Calculated properties

Formula  Symmetry  Case  Method  Remark  Result
diamond cubic Si  Fd-3m  N on Si's site, net spin 0 μB at charge +1 and 1 μB at charge 0  DD-r²SCAN  -  total mass-weighted distortion ΔQ (+1/0) 4.74 amu^½ Å; maximum ionic displacement between the +1 and 0 charge states 0.59 angstrom
monoclinic HfO2  P21/c  interstitial Cu, net spin 1 μB at charge 0 and 0 μB at charge -1  DD-r²SCAN  one charge is never the lowest (negative U)  total mass-weighted distortion ΔQ (0/-1) 2.57 amu^½ Å; maximum ionic displacement between the 0 and -1 charge states 0.15 angstrom
wurtzite GaN  P63mc  interstitial N, net spin 2 μB at charge +1 and 1 μB at charge 0  DD-r²SCAN  -  total mass-weighted distortion ΔQ (+1/0) 2.47 amu^½ Å; maximum ionic displacement between the +1 and 0 charge states 0.32 angstrom
zinc-blende SiGe  F-43m  Ni on Si's site, an ordered alloy, net spin 1 μB at charge -1 and 2 μB at charge -2  r2SCAN  the spin is unsure  total mass-weighted distortion ΔQ (-1/-2) 1.79 amu^½ Å; maximum ionic displacement between the -1 and -2 charge states 0.07 angstrom